GGA-PBEsol gives S substituting for F in SrPdF6 in R-3m (1 in 24) a total magnetization of the cell of 1 μ_B and a maximum site-projected spin moment of 0.565 μ_B.

DFT-LDA gives As substituting for S (next to 2 Hf and 1 Sn) in HfSnS4 in C2/m (1 in 24) (remark: doubtful: the moment doesn't fit the electron count, so bands are partly filled on this k-mesh) a total magnetization of the cell of 1.255 μ_B and a maximum site-projected spin moment of 0.301 μ_B.

GGA-PBEsol predicts that a neutral Rb monovacancy (site 3 of 3) in FrRb$_{3}$Se$_{2}$ in P-4m2 (periodic cell with 24 atoms) has a total magnetization of the cell of 0.940 μ_B and a maximum site-projected spin moment of 0.155 μ_B.

GGA-PBEsol gives a neutral Na vacancy (site 1 of 2) in Na3GaI4 in I4/mmm (32-atom cell) (remark: doubtful: the moment doesn't fit the electron count, so bands are partly filled on this k-mesh) a total magnetization of the cell of 0.539 μ_B and a maximum site-projected spin moment of 0.044 μ_B.

GGA-PBEsol predicts that Co-site Fe in Sr$_{3}$CoC$_{3}$N$_{3}$ in P6$_{3}$/m (on 1 of 4 sublattice sites) has a total magnetization of the cell of 0.954 μ_B and a maximum site-projected spin moment of 0.111 μ_B.

r2SCAN+D3(BJ)-ATM gives Ge substituting for Sb in Ga6As5Sb in P3m1 (1 in 4) (remark: doubtful: the moment doesn't fit the electron count, so bands are partly filled on this k-mesh) a total magnetization of the cell of 0.556 μ_B and a maximum site-projected spin moment of 0.064 μ_B.

r2SCAN meta-GGA predicts that Nb-site Na in monoclinic wolframite ScNbO$_{4}$ (on 1 of 4 sublattice sites) has a total magnetization of the cell of 4 μ_B and a maximum site-projected spin moment of 0.803 μ_B.

BEEF-vdW gives a neutral Cu monovacancy in Ac$_{2}$CoCuO$_{6}$ in C2/m (periodic cell with 40 atoms) (remark: doubtful) a total magnetization of the cell of 6.074 μ_B.

r2SCAN+D3(BJ)-ATM gives a neutral vanadium monovacancy in BaV$_{2}$F$_{6}$ in P-31m (periodic cell with 27 atoms) (remark: not the ground state) a total magnetization of the cell of 13 μ_B and a maximum site-projected spin moment of 2.321 μ_B.

MS-PBEl predicts that In substituting for Ge in Na2GeHfSe4 in P2/m (1 in 4) (remark: doubtful) has a total magnetization of the cell of 0.333 μ_B and a maximum site-projected spin moment of 0.062 μ_B.

DFT-LDA gives Fe substituting for Ge in Ti2GeO6 in C2/c (1 in 4) a total magnetization of the cell of 4 μ_B and a maximum site-projected spin moment of 3.033 μ_B.

PBEsol+SOC gives Mn substituting for Al in ScAlO3 perovskite in Pnma (1 in 8) a total magnetization of the cell of 3.998 μ_B, a maximum site-projected spin moment of 3.494 μ_B and a maximum absolute m$_{orb}$ over all atomic sites of 0.005 μ_B.

GGA-PBEsol predicts that Cs-site Ba in CsK$_{2}$CoO$_{2}$ in I4/mmm (on 1 of 5 sublattice sites) (remark: doubtful) has a total magnetization of the cell of 9 μ_B.

vdW-DF2 gives a neutral Cl interstitial in Rb2PdF2Cl2 in Cmmm (28-atom cell) a total magnetization of the cell of 1 μ_B and a maximum site-projected spin moment of 0.271 μ_B.

AM05 gives a neutral Mg monovacancy (site 1 of 2) in Mg$_{2}$Zn$_{2}$Se$_{3}$Te in Cm (periodic cell with 32 atoms) (remark: doubtful: the moment doesn't fit the electron count, so bands are partly filled on this k-mesh) a total magnetization of the cell of 1.333 μ_B and a maximum site-projected spin moment of 0.305 μ_B.

r2SCAN+D3(BJ)-ATM predicts that a neutral Cl monovacancy in Rb$_{2}$GeCl$_{4}$Br$_{2}$ in I4/mmm (periodic cell with 36 atoms) has a total magnetization of the cell of 0.999 μ_B and a maximum site-projected spin moment of 0.228 μ_B.

r2SCAN meta-GGA predicts that O-site N (site 2 of 7) in Li$_{2}$Ti$_{6}$O$_{13}$ in C2/m (N doping level: 7.69%) has a total magnetization of the cell of 1 μ_B and a maximum site-projected spin moment of 0.543 μ_B.

HSE06+D3(BJ) gives Si-site Ir (site 2 of 2) in SiSe$_{2}$ in P2$_{1}$/c (on 1 of 8 sublattice sites) (remark: doubtful: a missing or small moment may come from starting with too little spin, or none) a total magnetization of the cell of 0.000 μ_B and a maximum site-projected spin moment of 0.000 μ_B.

GGA-PBEsol predicts that Si-site Co in reidite (ZrSiO$_{4}$) in I4$_{1}$/a (on 1 of 4 sublattice sites) has a total magnetization of the cell of 4.993 μ_B and a maximum site-projected spin moment of 3.020 μ_B.

r2SCAN+rVV10 gives Mo substituting for Ni in 2H-BaNiO3 in P63/mmc (1 in 6) a total magnetization of the cell of 2 μ_B and a maximum site-projected spin moment of 0.772 μ_B.

mBJ predicts that Sc-site Mo in delafossite ScCuO$_{2}$ in R-3m (on 1 of 7 sublattice sites) (remark: doubtful) has a total magnetization of the cell of 3 μ_B and a maximum site-projected spin moment of 2.555 μ_B.

GGA-PBEsol predicts that O-site N (next to 4 Mg and 2 Ni) in MgNiO$_{2}$ in Pmmm (on 1 of 24 sublattice sites) has a total magnetization of the cell of 1 μ_B and a maximum site-projected spin moment of 1.372 μ_B.

r2SCAN meta-GGA gives Se substituting for Br in Rb3ScBr6 in R-3 (1 in 18) a total magnetization of the cell of 1 μ_B and a maximum site-projected spin moment of 0.490 μ_B.

rMGGAC predicts that Bi-site Sn in SrBi$_{2}$S$_{4}$ in R-3m (on 1 of 8 sublattice sites) has a total magnetization of the cell of 1 μ_B and a maximum site-projected spin moment of 0.386 μ_B.